Computed values

Calculations on a surface Hf atom (bonded to 5 O and Cl, and to F of the adsorbate; 2.8 Å below the adsorbate-free surface's top heavy atom) beside reacted HF (split into F (on Hf) and H (on Cl)) on monoclinic HfO2(-111) chlorinated to 2.3 terminal and 6.9 bridging Cl per nm² (at a coverage of 0.76/nm²) with r2SCAN ΔSCF on r2SCAN+rVV10 geometries (remark: its lab check passed, but had no case like this; its calibration, in a metal, may not carry over; other products may be lower; less sure for a transition metal in a compound) yield a Hf 4f7/2 binding energy (referenced to the vacuum level of the adsorbate-free surface, calibrated to one measured line) of 23.25 eV.